First-principles data

Calculations on tetragonal HfZrTi₂N₄ (space group #99) with DFT (PBEsol) yield a density of states N(E) averaged over approximately E_F ± 0.4 eV of 0.385 states/eV per atom. With HSE06 hybrid DFT, we obtain for Zn at the In position in cubic HfPdAgIn (space group #216) (1 in every 8 substituted) a density of states N(E) averaged over approximately E_F ± 0.4 eV of 0.341 states/eV per atom. With HSEsol, we obtain for Zr2VAl3 (space group R-3m) a density of states N(E) averaged over approximately E_F ± 0.4 eV of 0.616 states/eV per atom. Calculations on rhombohedral PtPd₃Al₃Ge (space group #146) with DFT (PBEsol) yield a density of states N(E) averaged over approximately E_F ± 0.4 eV of 0.265 states/eV per atom. With HSE03, we obtain for a neutral Sb self-interstitial in hexagonal scandium antimonide (space group #194) (32 atoms/cell) a density of states N(E) averaged over approximately E_F ± 0.4 eV of 0.232 states/eV per atom. With HSE06 hybrid DFT, we obtain for Ir2Rh3Pt2 (space group P-1) a density of states N(E) averaged over approximately E_F ± 0.4 eV of 0.931 states/eV per atom. Calculations on Pt at the Si position in hexagonal pentatitanium trisilicide (1 in every 12 substituted) with r2SCAN meta-GGA yield a density of states N(E) averaged over approximately E_F ± 0.4 eV of 0.714 states/eV per atom. With DFT (PBEsol), we obtain for tetragonal ordered Hf₀.₇₅Zr₀.₂₅C (space group #123) a density of states N(E) averaged over approximately E_F ± 0.4 eV of 0.148 states/eV per atom.